Simulation summary

DFT-PBE run on Mg3HgTe4 [#160] finished: hole effective mass (harmonic mean over directions) = 0.203 m_e
DFT-PBEsol run on Au2CuSn3 [#12], uniaxial [010] strain of +1% finished: largest Cu–ligand distance in the first coordination shell = 2.743 Å, mean transverse normal strain = -0.424 %
DFT-PBE run on In3Al2As2Sb3 [#44], -1.5% (001) biaxial strain finished: average volume per atom = 30 Å^3/atom
DFT-PBE run on HfSn3O8 [P2/m], -1.2% biaxial strain in the (001) plane finished: average volume per atom = 13 Å^3/atom